DFT results

bare Mo(110), band of the antisymmetric Co-C stretch of CH bonded to two C and Co (one mode per cell) at the reacting site after the step CoCp(CO)2 → Co(C5H5)(CO)* + CO*, 1.1 nm² cell by DFT-PBEsol (remark: such values missed their lab check in r2SCAN+rVV10; the product may have lower forms) → harmonic wavenumber 367 cm-1
α-cristobalite SiO2(101) with 4.9 single silanols per nm², band of the bend of OH bonded to Si (mixed with the Si-O stretch of OH bonded to Si; motion of the slab's own bonds; 2 modes per cell) at the reacting site after the step O-HfI3* + H → O-HfI2* + HI (earlier: HfI4 binds at O-H and loses I as HI), 1.6 nm² cell by r²SCAN+rVV10 (remark: such values missed their lab check in r2SCAN+rVV10; the product may have lower forms) → harmonic wavenumber (intensity-weighted mean) 915 cm-1
Ge(001)-(2×1) surface terminated with hydrogen except at the reaction site, band of the wag of BH2 bonded to two Ge (one mode per cell) at the reacting site after the step B2H6(g) → BH3* + BH3(g) (at the two atoms of one dimer (bare Ge and bare Ge)), computational cell 2.6 nm² in area by r²SCAN+rVV10 (remark: the product may have lower forms) → harmonic wavenumber 731 cm-1, harmonic wavenumber with D in place of H 556 cm-1
m-HfO₂(-111) surface without adsorbates, gain peak (mostly the antisymmetric C-H stretch of CH3 bonded to Si) in the infrared difference spectrum (after less before, reacting groups only, field normal to the surface, 20 cm-1 line width) of the step SiMe2(NMe2)2 → SiMe2(NMe2)* + NMe2*, computational cell 1.3 nm² in area by r²SCAN+rVV10 (remark: such values missed their lab check in r2SCAN+rVV10; the product may have lower forms) → harmonic wavenumber 3101 cm-1